crystal  symmetry  system  theory  ΔM_tot of the cell on adding one He atom [Bohr magnetons]
tetragonal Rh2WO6  #136  He at an interstitial site (He_i)  DFT (r2SCAN)  0.00
HfTi3N4  Pm-3m  interstitial He  DFT (r2SCAN)  0.00
orthorhombic IrGe  #62  He at an interstitial site (He_i)  DFT (r2SCAN)  0.00
orthorhombic Sc4CuGa3  #38  He at an interstitial site (He_i)  DFT (r2SCAN)  -0.51
cubic PtGeTe  #198  He at an interstitial site (He_i)  DFT (r2SCAN)  0.00
monoclinic ZrNb5C6  #12  He at an interstitial site (He_i)  DFT (LDA)  0.00
monoclinic Ni7AsP2  #9  He at an interstitial site (He_i)  DFT (r2SCAN)  0.00
NbRh3  Pm-3m  interstitial He  DFT (r2SCAN)  0.00